{"compound": "Mo5Cu4O17", "space_group": "P-1, #2", "method": "derived from HSE06, and from the study of self-trapping (r²SCAN, with the carrier's self-interaction removed), with any spin-orbit correction", "theoretical band gap (including any spin-orbit correction) minus the self-trapped hole level depth [eV]": 1.79}
{"compound": "Cd5ZnOHS5Cl", "space_group": "Cm, #8", "method": "HSE06+D3", "theoretical minimum direct band gap [eV]": 2.12, "theoretical band gap including spin-orbit coupling [eV]": 2.11, "ρ_calc [g/cm3]": 4.64, "energy above the convex hull of competing phases [meV/atom]": 59}
{"compound": "Li2RhZn", "space_group": "F-43m", "method": "r²SCAN", "theoretical bandgap energy [eV]": 0.00}
{"compound": "Li4HgSn3F18", "space_group": "R-3", "method": "r²SCAN+rVV10", "magnetic moment per atom [Bohr magnetons per atom]": 0.00}
{"compound": "Li7Pt2Ag9Sn6", "space_group": "Pmm2", "method": "RPBE", "RPBE ΔE_ads(*H) [eV]": -0.24, "RPBE ΔE_ads(*S) [eV]": -1.32, "DFT-RPBE ΔΔE_ads(H − S) [eV]": 1.08}
{"compound": "Zr2HfC3", "space_group": "Immm, #71", "method": "r²SCAN", "formation energy from the elements [eV/atom]": -1.03}
{"compound": "ordered CsPt2Ge1.5Si0.5", "space_group": "Amm2, #38", "method": "r²SCAN", "mean atomic volume [Å³/atom]": 26.1}
{"compound": "AlSI", "space_group": "Pca21", "method": "HSE06+D3", "formation energy from the elements [eV/atom]": -1.00}
{"compound": "Cu8P2S5", "space_group": "Pmn21", "method": "HSE06", "theoretical bandgap energy [eV]": 1.05}
{"compound": "NiCoNbTiSi2", "space_group": "Pmc21, #26", "system": "(011)-oriented surface, non-spin-polarized", "method": "r²SCAN", "surface energy γ [J/m²]": 2.65}
{"compound": "RbSeS", "space_group": "P-1", "method": "r²SCAN+rVV10", "theoretical minimum direct band gap [eV]": 1.70}
{"compound": "Rh2Te3O9", "space_group": "Pnma, #62", "system": "(100)-oriented surface", "method": "the study of adsorption in HSE06+D4 (starting from r²SCAN's structures)", "ΔE_ads of O (HSE06-D4) [eV]": 2.55, "OH adsorption energy (HSE06+D4) [eV]": 0.45, "HSE06-D4 adsorption energy of O relative to that of OH [eV]": 2.10}